We ran SOGGA on GaLa2Se (R-3m) and found that its theoretical energy gap is 0.00 eV.

When AgCu3LuMg (R3m) is calculated with PET-OMAD-S (machine-learned potential), the heat of formation is -0.19 eV per atom.

When Au6InSn (Fm-3m) is calculated with WC, the theoretical energy gap is 0.00 eV.

When Cr3N (P6322) (biaxially strained by -3% in the (0001) plane) is calculated with HSE06, the lowest optical-branch frequency at the BZ center (negative for an imaginary mode) is 84.47 cm^-1.

When YNiB2 (Amm2) (+0.75% uniaxial strain along [100]) is calculated with PBEsol, the lowest optical-branch frequency at the BZ center (negative for an imaginary mode) is 144.6 cm^-1.

When Lu4Te3SeS3 (C2) is calculated with r2SCAN+SOC, the heat of formation is -1.83 eV per atom.

When full-Heusler Co2GaTi (biaxially strained by +4.5% in the (001) plane) is calculated with HSE06 (remark: doubtful), the theoretical energy gap is 0.00 eV.

We ran r2SCAN on CsGeS2Te (P1) and found that its static ε_r is 8.2.

We ran HSE06+D3(BJ) on In2N (R-3m) and found that its theoretical energy gap is 0.00 eV.

We ran PET-MAD-S 1.6 (machine-learned potential) on Rb2InBiI6 (R-3) (-3.6% biaxial strain in the (11-20) plane, other dimensions held) and found that its energy difference ΔE with respect to the unstrained lattice is 5.977 meV per atom and its mean biaxial stress (tension positive) is -0.889 GPa.

We ran r2SCAN on LaO6TaTi (P-31c) (biaxially strained by -0.5% in the (0001) plane) and found that its lowest optical-branch frequency at the BZ center (negative for an imaginary mode) is 14.21 cm^-1, its ε_∞ (isotropic average) is 4.536, its mean long-wavelength refractive index is 2.130 and its extraordinary minus ordinary refractive index is -0.199.

When AsBaO6SbSr (Cm) is calculated with r2SCAN, the static ε_r is 38.6.